Simulation summary

| Formula | Symmetry | Case | Theory | Result |
|---|---|---|---|---|
| KSc3In3(NO2)F20 | P-1, no. 2 | - | r2SCAN | calculated lowest direct bandgap 4.17 eV |
| Cr5VO10 | P1, no. 1 | - | r2SCAN+U | mass per unit volume 4.91 g/cm³; ΔE vs. competing phases 51 meV per atom; density of states at the Fermi level 0.19 per eV per atom |
| TaSn | Pmm2, no. 25 | - | r2SCAN | mass per unit volume 11.54 g/cm³; ΔE vs. competing phases 108 meV per atom; cohesive energy (E_coh) 5.56 eV per atom; density of states at the Fermi level 0.80 per eV per atom |
| MnS2 | I-42d | - | r2SCAN+rVV10 | shear elastic modulus 8 GPa; elastic modulus (E) 22 GPa |
| Sr8Ru4WTeO24 | C2/m, no. 12 | - | r2SCAN | mass per unit volume 6.13 g/cm³; ΔE vs. competing phases 27 meV per atom; cohesive energy (E_coh) 5.35 eV per atom |
| SrZnSn5 | C2/m, no. 12 | - | r2SCAN | V/N 30.8 Å³ per atom |
| Ca3Nd3Cu3AlO12 | P4/nmm, no. 129 | - | r2SCAN | V/N 12.0 Å³ per atom |
| NaCoTaS3 | P3m1, no. 156 | - | r2SCAN | incompressibility 81 GPa |
| Zr2Fe3Os | P63/mmc | - | r2SCAN | magnetocrystalline anisotropy field from self-consistent r2SCAN calculations 4.3 T; self-consistent r2SCAN magnetic hardness parameter 1.67; (BH)max upper limit (r2SCAN, self-consistent) 119 kJ/m³; r²SCAN-calculated μ_0M_s 0.77 T |
| CaGeP | P4/nmm, no. 129 | - | r2SCAN | calculated band gap 0.00 eV |
| ordered Cd0.5Zn0.5Se | P-4m2, no. 115 | - | r2SCAN | magnetization M 0.00 μ_B/atom |
| AcRhO3 | Pnma | - | r2SCAN | formation energy per atom -2.36 eV per atom |
| Rb6Ti7Te14 | R3 | - | r2SCAN+DMFT at 600 K with a fixed double counting | magnetic-ion PDOS normalized to the total DOS at the poorer DMFT gap edge (0 when the gap is absent or determined by a wide band) 0.00 % |
| NbMnSi | P-62m | - | r2SCAN | magnetization M 0.00 μ_B/atom |
| CoRh3Zn4 | Im-3m | - | r2SCAN | max. atomic moment 1.74 Bohr magnetons; magnetization 0.00 T; magnitude of the spin polarization at the Fermi level 0.00 %; E(lowest non-FM order) − E(FM) -76 meV per magnetic atom |
| SrCoMnN2 | Cmcm, no. 63 | - | r2SCAN | formation energy per atom -0.46 eV per atom |
| CrGe3 | P6/mmm | no spin | r2SCAN | mass per unit volume 6.11 g/cm³; cohesive energy (E_coh) 3.48 eV per atom; density of states at the Fermi level 0.527 per eV per atom |
| Cu3MoO6 | P-1, no. 2 | - | r2SCAN | V/N 12.8 Å³ per atom |
| KBa5Hf4RuTcO18 | P2/m | - | HSE06 | calculated band gap 1.33 eV |
| Cu2NiWS5 | P1, no. 1 | - | r2SCAN+rVV10 | V/N 17.8 Å³ per atom |
| Sr3V4O12 | Im-3m | double counting: following, bands: pbesol, kelvin: 600 | PBEsol+DMFT at 600 K, paramagnetic | energy gap from paramagnetic DMFT 0.0 eV; DFT+DMFT mass enhancement factor 1.31; DMFT electronic specific heat coefficient per formula unit 16.6 mJ/(mol K²); largest dynamically screened local magnetic moment along a single axis in the paramagnetic phase (DMFT) 0.15 Bohr magnetons; largest DMFT instantaneous local moment m_inst along the spin quantisation axis 1.50 Bohr magnetons |
| Li2AgF6 | C2/m, no. 12 | - | r2SCAN | shear elastic modulus 33 GPa; elastic modulus (E) 82 GPa |
| Ti2NiB3 | P-3m1, no. 164 | - | r2SCAN | max. atomic moment 0.38 Bohr magnetons; magnetization 0.00 T; magnitude of the spin polarization at the Fermi level 0.00 %; E(lowest non-FM order) − E(FM) -5 meV per magnetic atom |
| Ga3Br5 | R3, no. 146 | - | r2SCAN+rVV10 | magnetization M 0.00 μ_B/atom |